the BCl⁺ + OH⁻ channel in the electron-impact ion-pair dissociation of gas-phase BCl(OH) was studied in CCSD(T)//ωB97X-D3(BJ) (remark: not checked against measurements), where its Eth (thermochemical, 0 K) equals 12.69 eV.

Within ωB97M-V//ωB97X-D3(BJ), the gas-phase dissociative ionization e⁻ + SiF2 → SiF⁺ + F + 2 e⁻ (remark: not checked against measurements) is found to have an Eth (thermochemical, 0 K) of 13.83 eV.

the gas-phase dissociative electron attachment e⁻ + Mo(NtBu)2H2 → Mo(NtBu)2H + H⁻ was studied in ωB97M-V//ωB97X-D3(BJ) (remark: not checked against measurements), where its Eth (thermochemical, 0 K) equals 2.29 eV.

the gas-phase dissociative ionization e⁻ + CH2FCH=CH2 → allyl⁺ + F + 2 e⁻ (parent molecule: 3-fluoropropene, allyl: allyl radical) was studied in r²SCAN-D4//ωB97X-D3(BJ), where its Eth (thermochemical, 0 K) equals 12.22 eV.

Within PBE0-D3(BJ)//ωB97X-D3(BJ), the gas-phase dissociative ionization e⁻ + LaH(NHMe)2 → La(NHMe)2⁺ (rearranged) + H + 2 e⁻ (remark: not checked against measurements) is found to have an Eth (thermochemical, 0 K) of 7.43 eV.

Within ωB97M-V//ωB97X-D3(BJ), the gas-phase dissociative electron attachment e⁻ + W(vinyl)F5 → W(vinyl)F4 + F⁻ (remark: not checked against measurements) is found to have an Eth (thermochemical, 0 K) of 0.72 eV.

Within B2GP-PLYP-D3(BJ)//ωB97X-D3(BJ), the gas-phase dissociative electron attachment e⁻ + SiMe(vinyl) → Si(vinyl) + CH3⁻ (remark: not checked against measurements) is found to have an Eth (thermochemical, 0 K) of 3.16 eV.

Within ωB97M-V//ωB97X-D3(BJ), the gas-phase ion-pair formation e⁻ + WO2(OMe) → WO2⁻ + OCH3⁺ (rearranged) + e⁻ (remark: not checked against measurements) is found to have an Eth (thermochemical, 0 K) of 9.85 eV.

Within B2GP-PLYP-D3(BJ)//ωB97X-D3(BJ), the gas-phase dissociative ionization e⁻ + B(CH2SiMe3)Cl2 → B(CH2SiMe3)Cl⁺ + Cl + 2 e⁻ (remark: not checked against measurements) is found to have an Eth (thermochemical, 0 K) of 11.18 eV.

the gas-phase dissociative electron attachment e⁻ + SnH(vinyl) → Sn(vinyl) + H⁻ was studied in r²SCAN-D4//ωB97X-D3(BJ) (remark: not checked against measurements), where its Eth (thermochemical, 0 K) equals 1.87 eV.

Within B2GP-PLYP-D3(BJ)//ωB97X-D3(BJ), gas-phase negative ion formation via e⁻ + GaCl₂I → GaClI⁻ + Cl (remark: not checked against measurements) is found to have an Eth (thermochemical, 0 K) of 0.94 eV.

the gas-phase ion-pair formation e⁻ + Si(vinyl)Cl3 → SiCl3⁻ + C2H3⁺ + e⁻ was studied in PBE0-D3(BJ)//ωB97X-D3(BJ) (remark: not checked against measurements), where its Eth (thermochemical, 0 K) equals 10.04 eV.

the electron-induced loss of a singly charged bromine cation from gas-phase SeO₂Br₂ leaving neutral SeO₂Br and 2 free electrons was studied in ωB97M-V//ωB97X-D3(BJ) (remark: not checked against measurements), where its Eth (thermochemical, 0 K) equals 13.08 eV.

Within ωB97M-V//ωB97X-D3(BJ), the gas-phase ion-pair formation e⁻ + CH3CHFCH3 → iPr⁺ + F⁻ + e⁻ (parent molecule: 2-fluoropropane) (remark: not checked against measurements) is found to have an Eth (thermochemical, 0 K) of 8.82 eV.

Within CCSD(T)//ωB97X-D3(BJ), the electron-induced loss of a singly charged chlorine cation from gas-phase MoCl₃ leaving neutral MoCl₂ and 2 free electrons (remark: not checked against measurements) is found to have an Eth (thermochemical, 0 K) of 16.83 eV.

Within CCSD(T)//ωB97X-D3(BJ), gas-phase negative ion formation via e⁻ + HfF₂Cl₂ → HfFCl₂⁻ + F (remark: not checked against measurements) is found to have an Eth (thermochemical, 0 K) of 5.46 eV.